DFT results

harmonic transition-state theory on RPBE//rev-vdW-DF2 predicts that the reaction BHCl* → BH* + Cl* on Rh(100) has a log10 of the rate constant of the forward reaction in s⁻¹ at 200 °C of 12.4, a log10 of the rate constant of the forward reaction in s⁻¹ at 300 °C of 12.5, a log10 of the rate constant of the forward reaction in s⁻¹ at 400 °C of 12.5 and a log10 of the reverse rate constant in s⁻¹ at 300 °C, per site at unit coverages of 1.8.